{"formula": "Ir3SiGe", "sg": "P2/c", "case": "2 + 2 superlattice", "xc": "PET-OMat-S (machine-learned potential)", "shear modulus (Hill average) [GPa]": 81.93, "Young's modulus (Hill average) [GPa]": 218.4, "Poisson's ratio (Hill average)": 0.333, "longitudinal speed of sound in a polycrystal [km/s]": 4.686, "transverse speed of sound in a polycrystal [km/s]": 2.345, "elastic Debye temperature [K]": 316.9}
{"formula": "Cu1 Rh1 Ti1", "sg": "Cmcm", "xc": "SevenNet-0 (machine-learned potential)", "remark": "doubtful: it relaxed to a cell whose proportions differ from the given one's by over 8%", "shear modulus (Hill average) [GPa]": 26.13, "Young's modulus (Hill average) [GPa]": 74.53, "highest zone-centre vibration of the computed cell [cm⁻¹]": 224.1, "Poisson's ratio (Hill average)": 0.426, "longitudinal speed of sound in a polycrystal [km/s]": 4.890, "transverse speed of sound in a polycrystal [km/s]": 1.755}
{"formula": "Bi2 O8 Ta1 V1", "sg": "P2/c", "case": "periodic 2/2 multilayer", "xc": "SevenNet-0 (machine-learned potential)", "shear modulus (Hill average) [GPa]": 32.23, "Young's modulus (Hill average) [GPa]": 88.86, "Poisson's ratio (Hill average)": 0.378, "longitudinal speed of sound in a polycrystal [km/s]": 4.865, "transverse speed of sound in a polycrystal [km/s]": 2.152, "elastic Debye temperature [K]": 290.3}
{"formula": "Ni4BC", "sg": "P-6m2", "case": "1 + 1 superlattice", "xc": "SevenNet-0 (machine-learned potential)", "shear modulus (Hill average) [GPa]": 19.94, "Young's modulus (Hill average) [GPa]": 57.24, "highest zone-centre vibration of the computed cell [cm⁻¹]": 624.2, "Poisson's ratio (Hill average)": 0.435}
{"formula": "BaPtInGe2", "sg": "I4mm", "xc": "PET-MAD-S 1.6 (machine-learned potential)", "shear modulus (Hill average) [GPa]": 33.88, "Young's modulus (Hill average) [GPa]": 88.56, "elastic constant C11 [GPa]": 125.3, "elastic constant C12 [GPa]": 50.21, "elastic constant C13 [GPa]": 53.66, "elastic constant C33 [GPa]": 123.0}
{"formula": "Ag1 Co2 Cu2 Ni1", "sg": "Amm2", "case": "periodic 1/1 multilayer", "xc": "EAM (force field)", "shear modulus (Hill average) [GPa]": 39.64, "Young's modulus (Hill average) [GPa]": 107.7, "highest zone-centre vibration of the computed cell [cm⁻¹]": 263.2, "Poisson's ratio (Hill average)": 0.359, "longitudinal speed of sound in a polycrystal [km/s]": 4.450, "transverse speed of sound in a polycrystal [km/s]": 2.089}
{"formula": "Mo3 Si2 W3", "sg": "R32", "case": "periodic 1/1 multilayer", "xc": "PET-OMat-S (machine-learned potential)", "shear modulus (Hill average) [GPa]": 147.9, "Young's modulus (Hill average) [GPa]": 374.0, "highest zone-centre vibration of the computed cell [cm⁻¹]": 319.8, "Poisson's ratio (Hill average)": 0.264, "longitudinal speed of sound in a polycrystal [km/s]": 6.096, "transverse speed of sound in a polycrystal [km/s]": 3.450}
{"formula": "Ba2SbSnAs", "sg": "P21/m", "xc": "SevenNet-0 (machine-learned potential)", "shear modulus (Hill average) [GPa]": 7.38, "Young's modulus (Hill average) [GPa]": 20.04, "highest zone-centre vibration of the computed cell [cm⁻¹]": 170.3, "Poisson's ratio (Hill average)": 0.357, "longitudinal speed of sound in a polycrystal [km/s]": 2.612, "transverse speed of sound in a polycrystal [km/s]": 1.231}